{"formula": "In4GaP2As3", "sg": "Cm", "xc": "HSE06", "computed direct band gap [eV]": 0.759}
{"formula": "ZrMo2O8", "sg": "P-3m1", "xc": "HSEsol", "computed bandgap energy [eV]": 4.54}